amorphous SiO₂ surface bearing 4.1 OH groups per nm², RuO4 adsorbed on a full inhibitor layer of (dimethylamino)dimethyl(octyl)silane (bound by SiMe2(nOct)(NMe2) + H* → SiC10H23* + C2H7N; 2.8 per nm²), 1.45 nm² of surface per supercell | transition-state theory on optB88-vdW//r2SCAN+rVV10 (remark: not checked against measurements; one patch of a glass that a learned potential made; the slab has a lower form; with estimated vibrations) | Arrhenius activation energy of molecular desorption (250 °C): 0.57 eV | log10 of the rate constant of molecular desorption in s⁻¹ (150 °C): 8.6 | log10 of the rate constant of molecular desorption in s⁻¹ (250 °C): 9.9 | log10 of the rate constant of molecular desorption in s⁻¹ (350 °C): 10.8
bare TiN(100), reaction AlHMe2 → C2H6Al* + H* (by C-H scission, on the surface's metal atoms; AlHMe2 = hydridodimethylaluminium) at a full inhibitor layer of aniline (bound by aniline → C6H6N* + ½ H2; 4.5 per nm²), less one molecule per cell,, 1.78 nm² cell, gas at 10 Pa | transition-state theory on r2SCAN+rVV10 (remark: not checked against measurements; with estimated vibrations) | log10 of the prefactor of the reaction from the adsorbed state in s⁻¹ (250 °C): 13.2 | log10 of the rate constant of the reaction from the adsorbed state in s⁻¹ (250 °C): -9.4
monoclinic HfO₂(1̄11) hydroxylated to 2.3 OH/nm² at terminal sites and 2.3 OH/nm² at bridging sites, MoOCl4 adsorbed, 1.31 nm² of surface per supercell | r2SCAN+rVV10 (remark: not checked against measurements; includes a surface proton's move; the adsorbed molecule has a nearly broken bond) | molecular adsorption energy (negative if bound): -2.60 eV
clean copper (111) surface, reaction CoCp(CO)2 → Co(C5H5)(CO)* + CO* (CoCp(CO)2 = dicarbonyl(cyclopentadienyl)cobalt) at a full inhibitor layer of butanethiol (bound by BuSH → C4H9S* + ½ H2; 6.1 per nm²), 1.48 nm² of surface per supercell | rev-vdW-DF2//r2SCAN+rVV10 (remark: not checked against measurements; the inhibitors move aside, over an unknown barrier; the top may be a constrained point on the way into the layer) | transition-state energy (relative to the separated reactants): 5.23 eV | shift of the transition-state energy by the inhibitor (inhibited less uninhibited surface, each at its best site): 5.83 eV
clean ruthenium (0001) surface, H2 adsorbed on a full inhibitor layer of 2,2,6,6-tetramethyl-3,5-heptanedione (enol) (bound by Hthd → C11H19O2* + ½ H2; 1.9 per nm²), 1.57 nm² of surface per supercell | transition-state theory on rev-vdW-DF2//r2SCAN+rVV10 (remark: r2SCAN+rVV10 missed its lab check on layers' densities and losses) | Arrhenius activation energy of molecular desorption (250 °C): 0.41 eV | log10 of the rate constant of molecular desorption in s⁻¹ (150 °C): 10.3 | log10 of the rate constant of molecular desorption in s⁻¹ (250 °C): 11.2 | log10 of the rate constant of molecular desorption in s⁻¹ (350 °C): 11.8 | log10 of the rate constant of molecular desorption in s⁻¹ (450 °C): 12.3
bare W(110), reaction [C4H9S]* + ZrCl4 → Cl* + [C4H9S]ZrCl3* at a full inhibitor layer of butanethiol (bound by BuSH → C4H9S* + ½ H2; 6.1 per nm²), less one molecule per cell,, 1.48 nm² cell | optB88-vdW//r2SCAN+rVV10 (remark: not checked against measurements; the reference layer relaxed to a lower form) | reaction energy (from the separated reactants to the adsorbed products): -1.27 eV | reaction energy (from the separated reactants to the separated products): 1.62 eV